First-principles data

[HISS] oxygen vacancy (V_O) with adjacent aluminum-for-hafnium substitution (2 Al for 2 Hf) near the interface of amorphous InGaZnO4 with amorphous HfO2, 0.0 Å into the amorphous HfO2 from interface 1 (remark: one site in one model; a metastable level in HSE06; the defect moves or rebonds away from this site; includes a wider rearrangement of the stack; an unsure charge correction; the same calculation in HSE06 missed its lab check): (+1/0) charge transition level above the a-InGaZnO4 VBM = 1.13 eV
[HISS] an O vacancy with added SH near the interface of amorphous SiO2 on amorphous InGaZnO4, 0.8 Å into the amorphous InGaZnO4 from interface 1 (remark: one site in one model; a metastable level in HSE06; the glass itself may hold the carrier; the passivant doesn't stay bonded at the defect; includes a wider rearrangement of the stack; an unsure charge correction; the same calculation in HSE06 missed its lab check): (+5/+4) charge transition level above the a-InGaZnO4 VBM = 3.33 eV, (+3/+2) charge transition level above the a-InGaZnO4 VBM = 2.72 eV
[HISS] near-interfacial F_i defect in an a-Al2O3/a-InGaZnO4 stack, 6.3 Å into the amorphous InGaZnO4 from interface 2, bonded to 2 In at charge +1, bonded to 2 In + 1 Zn at charge -1 (remark: one site in one model; a metastable level in HSE06; involves a charge at which the stack's own anions bond to each other; the same calculation in HSE06 missed its lab check): (+1/0) charge transition level above the a-InGaZnO4 VBM = 2.58 eV